crystal; symmetry; method; ΔEf [eV atom⁻¹]
Sn2La; I41/amd; PBE; -0.67
Sm2RhZn; Fm-3m; PBE; -0.51